First-principles data

GGA-PBEsol predicts that Hg$_4$SSe$_2$Te (P3m1) (remark: doubtful) has a phonon thermal conductivity along the c-axis at 300 K of 0.499 W m-1 K-1.
r2SCAN meta-GGA gives CdHg3Zn2S6 (P3m1) (remark: doubtful) a phonon thermal conductivity along the c-axis at 300 K of 0.580 W m-1 K-1.